At the transition-state theory on rev-vdW-DF2//r2SCAN+rVV10 (no better than guessing on published processes) level, the initial uptake of bis(cyclopentadienyl)ruthenium after the inhibitor pyridine (100 Pa; a layer with a one-molecule gap in each cell wherever it stays) on bare TiN(100) surface versus an amorphous SiO2 surface with 4.1 OH per nm² (at 10 Pa precursor) (remark: this method missed its lab check on sticking probabilities; first steps on ideal surfaces, not a film's selectivity; one patch of a glass that a learned potential made; the limits are for a further step that takes 1 s or no time; the slab has a lower form; this approach missed its lab check on selectivity; uptake on TiN(100) is rough) shows a log₁₀ of uptake rate on TiN(100) over SiO2 (lower limit, 150 °C) of -16.6, a log₁₀ of uptake rate on TiN(100) over SiO2 (lower limit, 250 °C) of -16.6, a log₁₀ of uptake rate on TiN(100) over SiO2 (lower limit, 350 °C) of -15.1, a log10(r_TiN(100)/r_SiO2) upper bound (150 °C) of -5.8, a log10(r_TiN(100)/r_SiO2) upper bound (250 °C) of -5.5 and a log10(r_TiN(100)/r_SiO2) upper bound (350 °C) of -5.2.